Simulation summary

We ran MS2 on the (100) face of stishovite (silica) [P4_2/mnm] (6.4 Å thick) and found that its ionization potential is 9.0 eV. Experimentally, SiO2 (amorphous) has an ionisation energy of 9.4 eV. When a Fe dopant on a Co site (Fe_{Co}) (site 2 of 2) in LiCo2O4 [P2/m] (25% Fe doping) is calculated with HSE, the net spin moment of the cell is 3 μB and the largest spin moment on one atom is 2.889 μB. When neutral Se on the Sb site (Se_{Sb}) (next to 3 S and 3 Se) in a sheet of Sb2SSeTe (35-atom host supercell) is calculated with GGA-PBEsol (remark: doubtful: the moment doesn't fit the electron count, so bands are partly filled on this k-mesh), the net spin moment of the cell is 0.836 μB and the largest spin moment on one atom is 0.137 μB. When a freestanding sheet of ordered GeAs0.5P0.5 is calculated with GGA-PBE, the lattice constant a is 3.735 Å, the lattice constant b is 21.83 Å, the mean distance to the nearest neighbour is 2.415 Å, the height between the outermost atoms is 5.039 Å and the mean distance from Ge to its 4 nearest neighbours is 2.447 Å. We ran LDA on BaSrGa3Al (11-20) [P3m1] (4.4 Å thick) (remark: doubtful: it includes the strain energy of another functional's geometry) and found that its surface energy is 1.0 J/m2. When a Zr dopant on an Y site (Zr_{Y}) in LiYSe2 [R-3m] (14.3% Zr doping) is calculated with r²SCAN, the lattice constant a is 4.018 Å, the lattice constant c is 19.41 Å, the mean distance from the doped site to its 6 nearest neighbours is 2.748 Å and the change in volume per atom is -2.067 %. When In2AlAs2Sb [Imm2] is calculated with GGA-PBEsol, the formation energy is -0.2 eV/atom. We ran r²SCAN on rock salt strontium oxide (110) [Fm-3m] (3.6 Å thick) (remark: doubtful: it includes the strain energy of another functional's geometry) and found that its surface energy is 1.1 J/m2. We ran PBE+D3 on potassium hydrogen difluoride [I4/mcm] and found that its computed band gap is 7.0 eV. We ran GGA-PBEsol on rock salt tin(II) telluride (remark: doubtful) and found that its longitudinal speed of sound in a polycrystal is 3.698 km/s, its transverse speed of sound in a polycrystal is 2.193 km/s and its elastic Debye temperature is 230.3 K. Experiment gives SnTe (Fm-3m) a longitudinal speed of sound of 3250 m/s (ultrasonic pulse echo), a transverse speed of sound of 1750 m/s (ultrasonic pulse echo) and a Debye temperature of 132 K (cubic). We ran LDA on a Se dopant on a C site (Se_{C}) in Nb4CN3 [Cmm2] (site fraction 1/4) and found that its lattice constant a is 5.750 Å, its lattice constant b is 5.940 Å, its lattice constant c is 5.147 Å, its mean distance from the doped site to its 6 nearest neighbours is 2.385 Å and its change in volume per atom is 3.635 %. We ran GGA-PBE on TiSi3C4 (11-20) [P3m1] (7.8 Å thick) (remark: doubtful: it includes the strain energy of another functional's geometry) and found that its surface energy is 2.3 J/m2. When the (100) surface of InGa2Sb3 [I-4m2] (4.4 Å film) is calculated with GGA-PBEsol, the surface energy is 0.4 J/m2. When brookite titanium dioxide (010) (9.3 Å thick) is calculated with GGA-PBE, the surface energy is 0.8 J/m2. Measurements on TiO2 (brookite, Pbca) find a mean surface energy of 1 J/m² (calorimetry). When WHfSTe3 [P3m1] is calculated with rev-vdW-DF2, the density of states within about 0.4 eV of the Fermi level is 0.450 states/eV per atom. We ran LDA on ZrVC2 (11-20) [R-3m] (4.7 Å thick) (remark: doubtful: it includes the strain energy of another functional's geometry) and found that its surface energy is 3.5 J/m2.